Computed values

Calculations on an O atom (bonded to 3 Ga; 2.91 Å from the defect) at an O vacancy (charge 0; the missing O was bonded to 3 Ga; nearest metals Ga at 1.6 Å, Ga at 1.7 Å, Ga at 1.8 Å, Ga at 3.2 Å and Ga at 3.4 Å) in non-crystalline Ga2O3 with r2SCAN meta-GGA (remark: not checked against measurements; a learned potential made the glass; with the core hole its sign may differ) yield an initial-state O 1s binding energy relative to the average for oxygen in the defect-free film of -0.40 eV and an initial-state contribution to the O 1s binding energy shift, referenced to the same atom with no defect present of 0.01 eV.
With r2SCAN meta-GGA, we obtain for an O atom (bonded to 1 In and 2 Ga; 2.70 Å from the defect) at an O vacancy holding one H (charge +1; as H on metal; the missing O was bonded to 1 In and 2 Ga; nearest metals Ga at 1.7 Å, Ga at 1.8 Å, In at 2.6 Å, Ga at 3.3 Å and In at 3.7 Å) in amorphous In-Ga mixed oxide with a molar In-to-Ga ratio of 1:5 (remark: not checked against measurements; a learned potential made the glass; without the cell's charged background, about 0.2 eV higher per unit of positive charge; with the core hole its sign may differ) an initial-state O 1s binding energy relative to the average for oxygen in the defect-free film of -0.44 eV and an initial-state contribution to the O 1s binding energy shift, referenced to the same atom with no defect present of -0.01 eV.
Calculations on an O atom (bonded to 1 In and 2 Ga; 3.07 Å from the defect) at an O vacancy holding one H (charge +1; as H on metal; the missing O was bonded to 2 Ga and 1 Zn; nearest metals Ga at 1.7 Å, Ga at 2.2 Å, Zn at 2.7 Å, Ga at 2.9 Å and Ga at 3.5 Å) in amorphous In-Ga-Zn oxide (In:Ga:Zn = 1:4:1) with r2SCAN meta-GGA (remark: not checked against measurements; a learned potential made the glass; without the cell's charged background, about 0.2 eV higher per unit of positive charge; with the core hole its sign may differ) yield an initial-state O 1s binding energy relative to the average for oxygen in the defect-free film of 0.31 eV and an initial-state contribution to the O 1s binding energy shift, referenced to the same atom with no defect present of -0.01 eV.
Calculations on an O atom (bonded to 1 Ga and 2 Zn; 3.88 Å from the defect) at an O vacancy with one H 2.7 Å away (charge -1; as H on metal; the missing O was bonded to 1 In and 3 Zn; the metals nearest to the vacant site are In at 1.4 Å, Zn at 2.2 Å, Zn at 2.4 Å, Zn at 3.0 Å and In at 3.2 Å) in non-crystalline InGaZnO4 with r2SCAN meta-GGA (remark: not checked against measurements; a learned potential made the glass; metals trap two of the electrons, and in HSE06 such forms are almost never as stable as charge +1; includes a lasting rearrangement of the glass; without the cell's charged background, about 0.2 eV higher per unit of positive charge; with the core hole its sign may differ) yield an initial-state O 1s binding energy relative to the average for oxygen in the defect-free film of -0.51 eV and an initial-state contribution to the O 1s binding energy shift, referenced to the same atom with no defect present of -0.23 eV.
Calculations on an O atom (bonded to 2 Ga and 1 Zn; 2.94 Å from the defect) at an O vacancy (charge +2; the missing O was bonded to 1 In and 2 Ga; nearest metals In at 2.2 Å, Ga at 2.4 Å, Ga at 2.8 Å, Ga at 2.9 Å and Zn at 3.0 Å) in amorphous In-Ga-Zn-O (In:Ga:Zn = 1:3:2) with r2SCAN meta-GGA (remark: not checked against measurements; a learned potential made the glass; without the cell's charged background, about 0.2 eV higher per unit of positive charge; with the core hole its sign may differ) yield an initial-state O 1s binding energy relative to the average for oxygen in the defect-free film of 0.04 eV and an initial-state contribution to the O 1s binding energy shift, referenced to the same atom with no defect present of 0.06 eV.
Calculations on an O atom (bonded to 1 Ga and 2 Zn; 3.21 Å from the defect) at an O vacancy holding one H (charge +1; as H on metal; the missing O was bonded to 2 Ga and 1 Zn; nearest metals Zn at 1.7 Å, Ga at 1.8 Å, Ga at 3.1 Å, Ga at 3.3 Å and Ga at 3.3 Å) in amorphous Ga-Zn oxide (Ga:Zn = 2:1) with r2SCAN meta-GGA (remark: not checked against measurements; a learned potential made the glass; without the cell's charged background, about 0.2 eV higher per unit of positive charge; with the core hole its sign may differ) yield an initial-state O 1s binding energy relative to the average for oxygen in the defect-free film of -0.77 eV and an initial-state contribution to the O 1s binding energy shift, referenced to the same atom with no defect present of -0.13 eV.
Calculations on an O atom (bonded to 1 In and 3 Zn; 2.93 Å from the defect) at interstitial H (charge -1; as a hydroxyl; nearest metals Zn at 2.6 Å, In at 2.7 Å, Ga at 2.8 Å, In at 2.9 Å and In at 2.9 Å) in amorphous In-Ga-Zn-O (In:Ga:Zn = 5:1:6) with r2SCAN meta-GGA (remark: not checked against measurements; a learned potential made the glass; it may ionize in a larger cell; metals trap two of the electrons, and in HSE06 such forms are almost never as stable as charge +1; without the cell's charged background, about 0.2 eV higher per unit of positive charge; with the core hole its sign may differ) yield an initial-state O 1s binding energy relative to the average for oxygen in the defect-free film of 0.22 eV and an initial-state contribution to the O 1s binding energy shift, referenced to the same atom with no defect present of -0.01 eV.
With r2SCAN meta-GGA, we obtain for an O atom (bonded to 2 In and 2 Zn; 3.05 Å from the defect) at an O vacancy holding two H (charge +2; as one H on metal and a hydroxyl; the missing O was bonded to 2 In and 2 Zn; nearest metals In at 1.9 Å, Zn at 2.1 Å, Zn at 2.2 Å, In at 2.6 Å and Zn at 3.7 Å) in amorphous In-Ga-Zn oxide (In:Ga:Zn = 5:1:3) (remark: not checked against measurements; a learned potential made the glass; without the cell's charged background, about 0.2 eV higher per unit of positive charge; with the core hole its sign may differ) an initial-state O 1s binding energy relative to the average for oxygen in the defect-free film of 0.41 eV and an initial-state contribution to the O 1s binding energy shift, referenced to the same atom with no defect present of -0.01 eV.
Calculations on an O atom (bonded to 2 In and 2 Zn; 3.92 Å from the defect) at an O vacancy with one H 3.5 Å away (charge -1; as H on metal; the missing O was bonded to 1 In and 3 Zn; the metals nearest to the vacant site are Zn at 1.5 Å, Zn at 2.0 Å, Zn at 2.1 Å, In at 2.1 Å and In at 3.5 Å) in amorphous In-Zn mixed oxide with a molar In-to-Zn ratio of 1:3 with r2SCAN meta-GGA (remark: not checked against measurements; a learned potential made the glass; it may ionize in a larger cell; metals trap two of the electrons, and in HSE06 such forms are almost never as stable as charge +1; without the cell's charged background, about 0.2 eV higher per unit of positive charge; with the core hole its sign may differ) yield an initial-state O 1s binding energy relative to the average for oxygen in the defect-free film of 0.14 eV and an initial-state contribution to the O 1s binding energy shift, referenced to the same atom with no defect present of -0.26 eV.
With r2SCAN meta-GGA, we obtain for an O atom (bonded to 4 In; 2.64 Å from the defect) at an O vacancy holding one H (charge +1; as H on metal; the missing O was bonded to 3 In and 1 Ga; nearest metals In at 2.1 Å, Ga at 2.2 Å, In at 2.2 Å, In at 2.5 Å and In at 3.4 Å) in amorphous In-Ga oxide (In:Ga = 3:1) (remark: not checked against measurements; a learned potential made the glass; without the cell's charged background, about 0.2 eV higher per unit of positive charge; with the core hole its sign may differ) an initial-state O 1s binding energy relative to the average for oxygen in the defect-free film of 0.25 eV and an initial-state contribution to the O 1s binding energy shift, referenced to the same atom with no defect present of 0.12 eV.
With r2SCAN meta-GGA, we obtain for an O atom (bonded to 3 In and 1 Zn; 3.48 Å from the defect) at an O vacancy (charge 0; the missing O was bonded to 2 In and 2 Zn; nearest metals Zn at 1.8 Å, In at 1.9 Å, Zn at 2.1 Å, In at 2.4 Å and Ga at 3.4 Å) in amorphous In-Ga-Zn-O (In:Ga:Zn = 4:2:3) (remark: not checked against measurements; a learned potential made the glass; with the core hole its sign may differ) an initial-state O 1s binding energy relative to the average for oxygen in the defect-free film of -0.40 eV and an initial-state contribution to the O 1s binding energy shift, referenced to the same atom with no defect present of -0.22 eV.
Calculations on an O atom (bonded to 2 Ga and 1 Zn; 3.06 Å from the defect) at interstitial H (charge -1; as H on metal; nearest metals Ga at 1.5 Å, Ga at 2.6 Å, Ga at 2.8 Å, Ga at 3.4 Å and Zn at 3.4 Å) in amorphous In-Ga-Zn-O (In:Ga:Zn = 1:2:1) with r2SCAN meta-GGA (remark: not checked against measurements; a learned potential made the glass; usually not the lowest form at this charge; includes a lasting rearrangement of the glass; without the cell's charged background, about 0.2 eV higher per unit of positive charge; with the core hole its sign may differ) yield an initial-state O 1s binding energy relative to the average for oxygen in the defect-free film of -0.30 eV and an initial-state contribution to the O 1s binding energy shift, referenced to the same atom with no defect present of 0.09 eV.
Calculations on an O atom (bonded to 2 In and 1 Ga; 3.25 Å from the defect) at an O vacancy holding one H (charge -1; as H on metal; the missing O was bonded to 2 In and 1 Ga; nearest metals In at 1.9 Å, In at 2.0 Å, Ga at 2.8 Å, In at 3.4 Å and In at 3.4 Å) in amorphous In-Ga mixed oxide with a molar In-to-Ga ratio of 2:1 with r2SCAN meta-GGA (remark: not checked against measurements; a learned potential made the glass; it may ionize in a larger cell; metals trap two of the electrons, and in HSE06 such forms are almost never as stable as charge +1; includes a lasting rearrangement of the glass; without the cell's charged background, about 0.2 eV higher per unit of positive charge; with the core hole its sign may differ) yield an initial-state O 1s binding energy relative to the average for oxygen in the defect-free film of -0.36 eV and an initial-state contribution to the O 1s binding energy shift, referenced to the same atom with no defect present of -0.10 eV.
Calculations on an O atom (bonded to 1 In, 1 Ga and 1 Zn; 3.02 Å from the defect) at interstitial H (charge +1; as a hydroxyl; nearest metals Zn at 2.3 Å, Zn at 2.4 Å, Ga at 2.4 Å, Ga at 2.5 Å and In at 3.0 Å) in amorphous In-Ga-Zn-O (In:Ga:Zn = 2:3:1) with r2SCAN meta-GGA (remark: not checked against measurements; a learned potential made the glass; without the cell's charged background, about 0.2 eV higher per unit of positive charge; with the core hole its sign may differ) yield an initial-state O 1s binding energy relative to the average for oxygen in the defect-free film of -0.18 eV and an initial-state contribution to the O 1s binding energy shift, referenced to the same atom with no defect present of 0.06 eV.
Calculations on an O atom (bonded to 3 In; 3.67 Å from the defect) at two interstitial H from a split H2 (charge 0; as one H on metal and a hydroxyl; the metals nearest to either H are In at 1.7 Å, Zn at 2.5 Å, Ga at 2.6 Å, In at 2.6 Å and Ga at 3.0 Å) in amorphous In-Ga-Zn-O (In:Ga:Zn = 2:1:1) with r2SCAN meta-GGA (remark: not checked against measurements; a learned potential made the glass; the structure isn't a minimum in HSE06; with the core hole its sign may differ) yield an initial-state O 1s binding energy relative to the average for oxygen in the defect-free film of -0.39 eV and an initial-state contribution to the O 1s binding energy shift, referenced to the same atom with no defect present of 0.00 eV.
Calculations on an O atom (bonded to 2 Ga and 1 Zn; 3.45 Å from the defect) at an O vacancy with one H 4.0 Å away (charge -1; as H on metal; the missing O was bonded to 1 Ga and 2 Zn; the metals nearest to the vacant site are Zn at 1.4 Å, Zn at 1.7 Å, Ga at 2.1 Å, Ga at 3.1 Å and Zn at 3.2 Å) in amorphous Ga-Zn mixed oxide with a molar Ga-to-Zn ratio of 1:2 with r2SCAN meta-GGA (remark: not checked against measurements; a learned potential made the glass; metals trap two of the electrons, and in HSE06 such forms are almost never as stable as charge +1; without the cell's charged background, about 0.2 eV higher per unit of positive charge; with the core hole its sign may differ) yield an initial-state O 1s binding energy relative to the average for oxygen in the defect-free film of 0.37 eV and an initial-state contribution to the O 1s binding energy shift, referenced to the same atom with no defect present of 0.05 eV.
Calculations on an O atom (bonded to 2 Ga and 1 Zn; 3.65 Å from the defect) at interstitial H (charge -1; as H on metal; nearest metals Zn at 1.7 Å, Ga at 1.7 Å, Ga at 2.6 Å, Ga at 2.6 Å and Ga at 3.3 Å) in amorphous Ga-Zn oxide (Ga:Zn = 5:1) with r2SCAN meta-GGA (remark: not checked against measurements; a learned potential made the glass; usually not the lowest form at this charge; without the cell's charged background, about 0.2 eV higher per unit of positive charge; with the core hole its sign may differ) yield an initial-state O 1s binding energy relative to the average for oxygen in the defect-free film of -0.10 eV and an initial-state contribution to the O 1s binding energy shift, referenced to the same atom with no defect present of -0.25 eV.
Calculations on an O atom (bonded to 2 Ga and 1 Zn; 3.12 Å from the defect) at an O vacancy with one H 2.2 Å away (charge -1; as H on metal; the missing O was bonded to 1 Ga and 3 Zn; the metals nearest to the vacant site are Ga at 1.5 Å, Zn at 1.7 Å, Zn at 1.8 Å, Zn at 2.0 Å and Ga at 3.3 Å) in amorphous Ga-Zn mixed oxide with a molar Ga-to-Zn ratio of 1:1 with r2SCAN meta-GGA (remark: not checked against measurements; a learned potential made the glass; metals trap two of the electrons; without the cell's charged background, about 0.2 eV higher per unit of positive charge; with the core hole its sign may differ) yield an initial-state O 1s binding energy relative to the average for oxygen in the defect-free film of -0.04 eV and an initial-state contribution to the O 1s binding energy shift, referenced to the same atom with no defect present of -0.06 eV.
Calculations on an O atom (bonded to 3 In; 3.19 Å from the defect) at an O vacancy with one H 3.2 Å away (charge -1; as H on metal; the missing O was bonded to 1 In and 2 Ga; the metals nearest to the vacant site are In at 1.7 Å, Ga at 1.7 Å, Ga at 2.2 Å, Ga at 2.6 Å and Ga at 3.5 Å) in amorphous In-Ga mixed oxide with a molar In-to-Ga ratio of 1:1 with r2SCAN meta-GGA (remark: not checked against measurements; a learned potential made the glass; metals trap two of the electrons, and in HSE06 such forms are almost never as stable as charge +1; includes a lasting rearrangement of the glass; without the cell's charged background, about 0.2 eV higher per unit of positive charge; with the core hole its sign may differ) yield an initial-state O 1s binding energy relative to the average for oxygen in the defect-free film of -0.61 eV and an initial-state contribution to the O 1s binding energy shift, referenced to the same atom with no defect present of -0.31 eV.
With r2SCAN meta-GGA, we obtain for an O atom (bonded to 1 In and 2 Zn; 2.76 Å from the defect) at interstitial H (charge +1; as a hydroxyl; nearest metals Zn at 2.3 Å, Zn at 2.3 Å, Zn at 2.6 Å, Zn at 2.9 Å and In at 3.0 Å) in amorphous In-Zn mixed oxide with a molar In-to-Zn ratio of 1:1 (remark: not checked against measurements; a learned potential made the glass; without the cell's charged background, about 0.2 eV higher per unit of positive charge; with the core hole its sign may differ) an initial-state O 1s binding energy relative to the average for oxygen in the defect-free film of -0.01 eV and an initial-state contribution to the O 1s binding energy shift, referenced to the same atom with no defect present of -0.02 eV.
With r2SCAN meta-GGA, we obtain for an O atom (neighbours Ga at 1.87 Å (which has 4 O), In at 2.18 Å (6 O), In at 2.28 Å (6 O), In at 2.31 Å (6 O)) in amorphous In-Ga-Zn-O (In:Ga:Zn = 3:2:1) (defect-free, quenched sample 5) (remark: not checked against measurements; a learned potential made the glass) an initial-state O 1s binding energy relative to the average for oxygen in the defect-free film of 0.13 eV.
Calculations on an O atom (bonded to 4 Zn; 3.25 Å from the defect) at interstitial H (charge -1; as a hydroxyl; nearest metals Zn at 2.3 Å, Zn at 2.4 Å, Zn at 2.5 Å, Ga at 2.5 Å and Zn at 2.7 Å) in amorphous Ga-Zn mixed oxide with a molar Ga-to-Zn ratio of 1:5 with r2SCAN meta-GGA (remark: not checked against measurements; a learned potential made the glass; metals trap two of the electrons, and in HSE06 such forms are almost never as stable as charge +1; includes a lasting rearrangement of the glass; without the cell's charged background, about 0.2 eV higher per unit of positive charge; with the core hole its sign may differ) yield an initial-state O 1s binding energy relative to the average for oxygen in the defect-free film of 0.15 eV and an initial-state contribution to the O 1s binding energy shift, referenced to the same atom with no defect present of -0.09 eV.
With r2SCAN meta-GGA, we obtain for an O atom (bonded to 1 In and 2 Ga; 3.69 Å from the defect) at interstitial H (charge +1; as a hydroxyl; nearest metals In at 2.6 Å, In at 2.7 Å, Ga at 2.7 Å, In at 2.8 Å and In at 3.0 Å) in amorphous In-Ga-Zn-O (In:Ga:Zn = 2:1:2) (remark: not checked against measurements; a learned potential made the glass; without the cell's charged background, about 0.2 eV higher per unit of positive charge; with the core hole its sign may differ) an initial-state O 1s binding energy relative to the average for oxygen in the defect-free film of 0.13 eV and an initial-state contribution to the O 1s binding energy shift, referenced to the same atom with no defect present of -0.10 eV.
Calculations on an O atom (bonded to 4 In; 3.64 Å from the defect) at an O vacancy holding one H (charge +1; as H on metal; the missing O was bonded to 4 In; nearest metals In at 2.1 Å, In at 2.3 Å, In at 2.3 Å, In at 2.5 Å and In at 3.1 Å) in amorphous In-Ga-Zn-O (In:Ga:Zn = 3:1:1) with r2SCAN meta-GGA (remark: not checked against measurements; a learned potential made the glass; without the cell's charged background, about 0.2 eV higher per unit of positive charge; with the core hole its sign may differ) yield an initial-state O 1s binding energy relative to the average for oxygen in the defect-free film of 0.15 eV and an initial-state contribution to the O 1s binding energy shift, referenced to the same atom with no defect present of -0.13 eV.
With r2SCAN meta-GGA, we obtain for an O atom (bonded to 1 In and 3 Zn; 3.20 Å from the defect) at an O vacancy (charge 0; the missing O was bonded to 4 Zn; nearest metals Zn at 1.6 Å, Zn at 1.7 Å, Zn at 1.8 Å, Zn at 1.8 Å and Ga at 3.5 Å) in amorphous In-Ga-Zn-O (In:Ga:Zn = 1:1:4) (remark: not checked against measurements; a learned potential made the glass; with the core hole its sign may differ) an initial-state O 1s binding energy relative to the average for oxygen in the defect-free film of -0.07 eV and an initial-state contribution to the O 1s binding energy shift, referenced to the same atom with no defect present of 0.04 eV.
Calculations on an O atom (bonded to 3 In; 2.64 Å from the defect) at interstitial H (charge -1; as a hydroxyl; nearest metals In at 2.6 Å, In at 2.7 Å, In at 2.8 Å, In at 3.5 Å and In at 3.6 Å) in non-crystalline In2O3 with r2SCAN meta-GGA (remark: not checked against measurements; a learned potential made the glass; the structure isn't a minimum in HSE06; it may ionize in a larger cell; metals trap two of the electrons, and in HSE06 such forms are almost never as stable as charge +1; includes a lasting rearrangement of the glass; without the cell's charged background, about 0.2 eV higher per unit of positive charge; with the core hole its sign may differ) yield an initial-state O 1s binding energy relative to the average for oxygen in the defect-free film of -0.27 eV and an initial-state contribution to the O 1s binding energy shift, referenced to the same atom with no defect present of -0.43 eV.
Calculations on an O atom (bonded to 2 In and 2 Zn; 3.74 Å from the defect) at an O vacancy holding two H (charge +2; as one H on metal and a hydroxyl; the missing O was bonded to 1 In and 3 Zn; nearest metals Zn at 1.9 Å, Zn at 2.0 Å, In at 2.2 Å, Zn at 2.2 Å and Zn at 2.8 Å) in amorphous In-Zn mixed oxide with a molar In-to-Zn ratio of 1:2 with r2SCAN meta-GGA (remark: not checked against measurements; a learned potential made the glass; without the cell's charged background, about 0.2 eV higher per unit of positive charge; with the core hole its sign may differ) yield an initial-state O 1s binding energy relative to the average for oxygen in the defect-free film of 0.11 eV and an initial-state contribution to the O 1s binding energy shift, referenced to the same atom with no defect present of 0.14 eV.
Calculations on an O atom (bonded to 1 In, 1 Ga and 1 Zn; 3.88 Å from the defect) at interstitial H (charge -1; as a hydroxyl; nearest metals Ga at 2.3 Å, In at 2.6 Å, In at 2.8 Å, In at 2.8 Å and Ga at 3.0 Å) in amorphous In-Ga-Zn-O (In:Ga:Zn = 3:1:2) with r2SCAN meta-GGA (remark: not checked against measurements; a learned potential made the glass; it may ionize in a larger cell; metals trap two of the electrons, and in HSE06 such forms are almost never as stable as charge +1; without the cell's charged background, about 0.2 eV higher per unit of positive charge; with the core hole its sign may differ) yield an initial-state O 1s binding energy relative to the average for oxygen in the defect-free film of 0.30 eV and an initial-state contribution to the O 1s binding energy shift, referenced to the same atom with no defect present of 0.16 eV.
With r2SCAN meta-GGA, we obtain for an O atom (bonded to 4 Ga; 2.68 Å from the defect) at interstitial H (charge -1; as H on metal; nearest metals Ga at 1.6 Å, Ga at 1.8 Å, Ga at 2.9 Å, Ga at 3.1 Å and In at 3.2 Å) in amorphous In-Ga mixed oxide with a molar In-to-Ga ratio of 1:2 (remark: not checked against measurements; a learned potential made the glass; usually not the lowest form at this charge; includes a lasting rearrangement of the glass; without the cell's charged background, about 0.2 eV higher per unit of positive charge; with the core hole its sign may differ) an initial-state O 1s binding energy relative to the average for oxygen in the defect-free film of -0.41 eV and an initial-state contribution to the O 1s binding energy shift, referenced to the same atom with no defect present of -0.14 eV.
Calculations on an O atom (bonded to 1 In, 1 Ga and 1 Zn; to 1 In, 1 Ga and 2 Zn without the defect; 2.45 Å from the defect) at an O vacancy (charge +2; the missing O was bonded to 2 In, 1 Ga and 1 Zn; nearest metals In at 2.3 Å, Zn at 2.5 Å, Ga at 2.8 Å, In at 2.8 Å and Ga at 3.0 Å) in amorphous In-Ga-Zn oxide (In:Ga:Zn = 1:1:2) with r2SCAN meta-GGA (remark: not checked against measurements; a learned potential made the glass; without the cell's charged background, about 0.2 eV higher per unit of positive charge; with the core hole its sign may differ) yield an initial-state O 1s binding energy relative to the average for oxygen in the defect-free film of 0.54 eV and an initial-state contribution to the O 1s binding energy shift, referenced to the same atom with no defect present of 0.23 eV.
With r2SCAN meta-GGA, we obtain for an O atom (bonded to 4 Zn; 2.91 Å from the defect) at an O vacancy (charge 0; the missing O was bonded to 1 In, 1 Ga and 2 Zn; nearest metals Zn at 1.6 Å, Zn at 1.6 Å, In at 2.0 Å, Ga at 2.3 Å and Zn at 3.3 Å) in amorphous In-Ga-Zn-O (In:Ga:Zn = 2:1:3) (remark: not checked against measurements; a learned potential made the glass; with the core hole its sign may differ) an initial-state O 1s binding energy relative to the average for oxygen in the defect-free film of 0.06 eV and an initial-state contribution to the O 1s binding energy shift, referenced to the same atom with no defect present of 0.27 eV.
Calculations on an O vacancy holding one H (charge +1) in amorphous In-Ga-Zn-O (In:Ga:Zn = 4:1:1) with r2SCAN meta-GGA (remark: not checked against measurements; a learned potential made the glass; without the cell's charged background, about 0.2 eV higher per unit of positive charge; with the core hole its sign may differ; some sites include a lasting rearrangement of the glass) yield an O 1s core-level shift ΔEB in the initial-state approximation, averaged over all O within 4 Å of the defect and referenced to those atoms without the defect (mean value for 21 sites) of 0.15 eV, a ΔBE(O 1s) (initial state, with defect minus without for the same atoms, mean over O at r ≤ 4 Å from the defect, min over 21 sites) of 0.00 eV and an initial-state O 1s BE shift (avg. over O within 4 Å of the defect vs. same atoms without it, max. of 21 sites) of 0.27 eV.